Calculated properties

## clean Ge(001)-(2×1) apart from the reaction site, reaction C3H7* → H* + C3H6(g) (β-hydride elimination; the group's β H atom goes to a surface Ge atom that is two bonds from its site) at the two atoms of one dimer (Ge-C3H7 and Ge-H), surface supercell of 2.56 nm²
transition-state theory on r²SCAN+rVV10 results
remark: not checked against measurements; the products lie above the transition state
log10 k (k in s⁻¹) at 300 °C: 0.2
log10 k (k in s⁻¹) at 400 °C: 2.1
log10 k (k in s⁻¹) at 500 °C: 3.5

## α-cristobalite SiO2(101) surface with 4.9 single silanol groups/nm², reaction O-SiH2Me* + NH3 → O-SiHMe(NH2)* + H2 (co-reactant's ligand exchange; following O-H* + SiH3Me → O-SiH2Me* + H2; the grafted Si is bonded to one O of the surface), simulation cell of area 1.63 nm²
transition-state theory on HSE06-D3(BJ)//r²SCAN+rVV10 with a CCSD(T) cluster correction results
remark: r2SCAN+rVV10 missed its lab check on barriers; a higher saddle may lie on the way
log10 k for the surface reaction of the adsorbed reactant (k in s⁻¹, 300 °C): -2.5
log10 k for the surface reaction of the adsorbed reactant (k in s⁻¹, 400 °C): -0.6

## Si(100)-(2×1) fully covered by NH2–Si–Si–H dimers, all oriented the same way within the row, etch step (*Si)2(*SiH)Si(NH2) + HBr(g) → (*Si)2(*SiH)SiBr + NH3(g) (HBr replacing NH2), in-plane cell area of 1.18 nm²
transition-state theory on RPBE//r²SCAN+rVV10 results
remark: r2SCAN+rVV10 missed its lab check on barriers; a higher saddle may lie on the way; a lower path may exist; the saddle covers only a later part of the step
log₁₀ of the surface reaction rate constant k (s⁻¹) from the adsorbed state at 25 °C: 4.5
log₁₀ of the surface reaction rate constant k (s⁻¹) from the adsorbed state at 250 °C: 8.4
log₁₀ of the surface reaction rate constant k (s⁻¹) from the adsorbed state at 600 °C: 10.6

## hydroxylated monoclinic HfO2(001), with 7.6 bridging OH per nm², reaction O-H* + O-SiCl3* → (O)2SiCl2* + HCl (later ligand exchange; following O-H* + SiCl4 → O-SiCl3* + HCl; the grafted Si is bonded to two O and one OH of the surface), 1.06 nm² cell
transition-state theory on r²SCAN+rVV10 results
remark: this method missed its lab check on barriers; the forward barrier counts from a state in which a bond has already changed; the products lie above the transition state
log₁₀ of the barrier-crossing rate constant (s⁻¹) from an intermediate at 100 °C: 2.7
log₁₀ of the barrier-crossing rate constant (s⁻¹) from an intermediate at 200 °C: 4.9
log₁₀ of the barrier-crossing rate constant (s⁻¹) from an intermediate at 300 °C: 6.3
log₁₀ of the barrier-crossing rate constant (s⁻¹) from an intermediate at 400 °C: 7.3